DFT results

We ran DD-RSH-CAM on an interstitial potassium atom (K_i) in ordered Ga0.5Al0.5Sb in P-4m2 (chemically ordered alloy) (remark: a lower state may be missing; this method missed its lab check) and found that its maximum stable charge state is 1 e and its lowest stable net charge is 0.00 e.
We ran DD-RSH-CAM on Br on O's site in MgZnO2 in Pmc21 (an ordered alloy, on the 2a site with 2 Mg + 2 Zn neighbours at a mean 1.98 Å) (remark: a further charge may be stable; this method missed its lab check) and found that its maximum stable charge state is 1 e and its lowest stable net charge is 0.00 e.
When an interstitial potassium atom (K_i) in ordered In0.125Al0.875N in Cm (chemically ordered alloy) is calculated with r2SCAN with HSE06 band edges (remark: a lower state may be missing; a further charge may be stable), the maximum stable charge state is 1 e and the lowest stable net charge is 0.00 e.
We ran r2SCAN with HSE06 band edges on sodium replacing zirconium (Na_Zr) in zircon-type ZrSiO4 and found that its maximum stable charge state is 1 e and its lowest stable net charge is -3 e.
When an interstitial potassium atom (K_i) in ordered Hf0.5Zr0.5O2 in P-1 (chemically ordered alloy) is calculated with r2SCAN with HSE06 band edges (remark: a lower state may be missing), the maximum stable charge state is 1 e and the lowest stable net charge is 0.00 e.
We ran DD-RSH-CAM on hafnium replacing aluminum (Hf_Al) in ordered In0.5Al0.5P in P-4m2 (remark: a lower state may be missing; a further charge may be stable; this method missed its lab check) and found that its maximum stable charge state is 1 e.
We ran r2SCAN+rVV10 with HSE06 band edges on lead replacing cadmium (Pb_Cd) in ordered Mg0.75Cd0.25Te in P-43m (chemically ordered alloy) (remark: a charge may not be stable) and found that its maximum stable charge state is 2 e.
When strontium replacing indium (Sr_In) in indium gallium zinc oxide in R3m is calculated with r2SCAN with HSE06 band edges (remark: this method missed its lab check), the maximum stable charge state is 1 e.
We ran DD-RSH-CAM on an interstitial chromium atom (Cr_i) in Bi3SbTe6 in R-3m (chemically ordered alloy) (remark: a lower state may be missing; a further charge may be stable; this method missed its lab check) and found that its maximum stable charge state is 2 e and its lowest stable net charge is 0.00 e.
We ran r2SCAN with HSE06 band edges on rhodium replacing zirconium (Rh_Zr) in ordered PbZr0.5Ti0.5O3 in R3m (remark: a further charge may be stable) and found that its maximum stable charge state is 2 e and its lowest stable net charge is -5 e.
We ran hybrid DFT (HSE06) on Mo on Ga's site in luzonite Ga3AlAs4 in P-43m (an ordered alloy) and found that its maximum stable charge state is 1 e and its lowest stable net charge is -1 e.
We ran r2SCAN with HSE06 band edges on bismuth replacing boron (Bi_B) in zinc blende boron arsenide (remark: a further charge may be stable) and found that its maximum stable charge state is 2 e and its lowest stable net charge is 0.00 e.
When erbium replacing magnesium (Er_Mg) in magnesium aluminate spinel is calculated with r2SCAN with HSE06 band edges (remark: a further charge may be stable; this method missed its lab check), the maximum stable charge state is 1 e and the lowest stable net charge is 0.00 e.
When an interstitial silver atom (Ag_i) in rhombohedral BTO is calculated with hybrid DFT (HSE06) (remark: a further charge may be stable; a lower state may be missing; this method missed its lab check), the maximum stable charge state is 3 e and the lowest stable net charge is 0.00 e.
We ran hybrid DFT (HSE06) on an interstitial iron atom (Fe_i) in YAG garnet (remark: a lower state may be missing; a charge may not be stable; the carriers may be the host's own; this method missed its lab check) and found that its maximum stable charge state is 4 e.
We ran hybrid DFT (HSE06) on germanium replacing zinc (Ge_Zn) in ordered Mg0.5Zn0.5Se in P-4m2 (chemically ordered alloy) and found that its maximum stable charge state is 2 e and its lowest stable net charge is 0.00 e.